Calculated properties

Task: estimate the RPBE result for Cu solute at the Σ9(221)[1-10] STGB in bcc Mo (1 solute atom per 0.89 nm²) (remark: the same calculation in r2SCAN missed its lab check).
Answer: solute segregation energy to the lowest-energy site from a substitutional site in bulk Mo (negative if bound) -1.27 eV